crystal & symmetry & system & theory & remark & result \\
\hline
trigonal Sn$_6$CoAu$_5$ & P-3m1, trigonal & neutral Vac$_{\mathrm{Au}}$ center (site 3 of 3), 36 atoms per supercell & DFT (PBEsol) & - & avg. 1NN radial relaxation around the defect (+ outward, − inward) -0.110 Å; max. displacement of host atoms 0.141 Å \\
tetragonal Cd$_2$Zr & I4/mmm, tetragonal & (1 1 0) slab, slab thickness = 4.4 Å & DFT (PBEsol) & - & work function 3.9 eV \\
monoclinic AlInO$_3$ & Cm, monoclinic & - & SevenNet-0 (machine-learned potential) & - & volume 12 Å^3/atom \\
monoclinic ZrHf$_2$Se$_4$Te$_2$ & C2/m, monoclinic & 2D sheet, layer count 2 & r2SCAN+rVV10 & doubtful & N(E) within ~0.2 eV of E$_F$ 0.088 states/eV per atom \\
tetragonal VTiO$_4$ & I-4m2, tetragonal & (1 0 0) slab, slab thickness = 5.7 Å & DFT (PBE) & - & specific surface energy 0.5 J m-2 \\
In4Se3S & P3m1 & neutral In vacancy (site 1 of 4), 32-atom cell & PBE+D3(BJ) & - & avg. 1NN radial relaxation around the defect (+ outward, − inward) -0.760 Å; max. displacement of host atoms 1.208 Å \\
tetragonal NiAuLi$_2$O$_4$ & I-4m2, tetragonal & (1 0 0) slab, slab thickness = 10.8 Å & MACE-MPA-0 (machine-learned potential) & - & specific surface energy 0.4 J m-2 \\
rhombohedral PdFe & R-3m, rhombohedral & - & MEAM (force field) & - & K$_0$ 169 GPa \\